Computed values

Task: estimate the PBEsol result for interstitial F at the Σ5 (310)[001] symmetric tilt grain boundary in fluorite CoSi2 (number of solute atoms per unit GB area = 1.12 nm⁻²) (remark: not checked against measurements; a lower structure may exist).
Answer: segregation energy from the same sort of site in bulk CoSi2 (negative if bound) (most stable site) -2.51 eV